Computed values

Formula, Symmetry, Case, Functional, Remark, Result
GaAs (gallium arsenide), -, "(Si_Ga–O_As) defect complex, charge -1, spin 1/2, about Cs symmetry, nucleus: As with 4 Ga at 2.44 to 2.68 Å, 2.68 Å from the atom with the most spin, mean of 2 alike", HSE06 hybrid DFT, this charge is never the stable one, quadrupole coupling eQVzz/h of ⁷⁵As -27.8 MHz; field-gradient asymmetry η 0.24; net spin on the atom (in its Voronoi cell) 0.053 electrons; net s spin on the atom (in its PAW sphere) 0.013 electrons; net p spin on the atom (in its PAW sphere) 0.015 electrons; net d spin on the atom (in its PAW sphere) 0.002 electrons
NbN (niobium nitride), P6̄m2, "Ge_N defect, rich limits set by the pure elements or spontaneous vacancies, ignoring other compounds", PBEsol on r2SCAN geometries, not checked against measurements, "solution energy (Nb-rich, Ge from bulk Ge) 3.74 eV; solution energy (N-rich, Ge from bulk Ge) 6.40 eV"
"isolated Au(ads) on biaxially strained Al(111) (ε = −3%, compressive)", -, -, r2SCAN+rVV10, -, energy change on exchange with a surface atom 0.177 eV
RuTi, Pm3̄m, "vacancy-mediated migration of La, starting from La on Ru's site and a vacancy of Ru, whose lowest pair has La moved to Ti's site", r2SCAN meta-GGA, not checked against measurements; a structure wasn't relaxed in its final electronic state; an upper bound; activation energies built on it missed their lab check, migration barrier (in all three dimensions) 4.66 eV; top of the highest hop in which the guest moves (above the lowest guest-vacancy pair) 2.68 eV
zinc-blende GaP, F-43m, "Te on P's site next to a vacancy of Ga, charge -1, spin 1/2, about Cs symmetry, nucleus: Ga with 4 P at 2.35 to 2.38 Å, 2.35 Å from the atom with the most spin, mean of 2 alike", DD-PBE0 on HSE06 geometries, -, net spin on the atom (in its Voronoi cell) 0.010 electrons
"fluorinated TiO₂(anatase)(001), 4.7 terminal F per nm², with 0.8 O per nm² replaced by 2 F each", -, 1.28 nm² cell, r2SCAN+rVV10, "a rebuilt layer, which a real surface needn't reach", shift of the vacuum level from the unmodified surface (against the potential deep in the slab) 0.06 eV
a-HfO₂/ML-WS₂, -, O atom (bonded to 4 Hf at 2.06 to 2.44 Å; 4.2 Å from the defect's centre; 4.1 Å into the amorphous HfO2 from the other interface) at an O vacancy (charge +2; 6.2 Å into the amorphous HfO2 from the interface) in a stack, HSE06 ΔSCF on HSE06+D3(BJ) geometries, atoms' shifts narrowly missed their lab check; one small model of the interface; includes a wider rearrangement of the stack, core-level O 1s binding-energy shift (relative to the same atom without the defect) 0.90 eV
AlAs (aluminum arsenide), -, "Zn_Al defect, in its lowest form at each charge", r2SCAN meta-GGA, not checked against measurements, transition level above valence band (0/-1) 0.08 eV; pressure coefficient of the transition level's height above the valence band (0/-1) 1 meV/GPa; pressure coefficient of the transition level's depth below the conduction band (0/-1) -21 meV/GPa